Computed values

BaIrGe$_3$ (I4mm, no. 107) was studied in HSE, where its N(E) within ~0.4 eV of E$_F$ equals 0.318 states/eV per atom.